Calculated properties

crystal  symmetry  case  functional  remark  result  experiment
GaN  P63mc, hexagonal  ordered alloy with scandium at a site fraction x = 1/2 on the gallium sublattice, wurtzite structure, neutral GaScN2 cell of symmetry P3m1, Sc fills whole (0001) planes, in tension along [0001], other stresses relaxed  DFT (PBEsol)  not checked against measurements; earlier instabilities weren't tested  ideal tensile strength (first maximum of the true stress) 27.0 GPa; engineering tensile strain at peak stress 20 %; Δσ_ideal/σ_ideal(pure host) -19.6 %  -
amorphous Si3N4 with surface densities of 4.3 NH2 and 4.3 NH per nm²  -  reaction N-H* + Ru(EtCp)(dmpd) → N-Ru(EtCp)* + Hdmpd (Ru(EtCp)(dmpd) = (2,4-dimethylpentadienyl)(ethylcyclopentadienyl)ruthenium), 1.16 nm² cell, gas at 10 Pa  transition-state theory on rev-vdW-DF2//r2SCAN+rVV10  not checked against measurements; its edge-sharing tetrahedra may be unusually reactive; one patch of a glass that a learned potential made; the slab has a lower form  Ea,des of the gaseous product at 250 °C (Arrhenius) 1.63 eV; log10 k_des (k_des in s⁻¹) for the gaseous product at 250 °C 4.4  -
Hf2Ge  I4/mcm, tetragonal  -  r2SCAN meta-GGA  -  cell parameter a 6.603 Å; cell length c 5.282 Å  a = 6.574, c = 5.361 Å (CuAl2 type)
Σ13 (510)[001] symmetric tilt grain boundary in CsCl-type RhAl  -  -  RPBE  not checked against measurements  work of separation of the interface 3.13 J/m²  -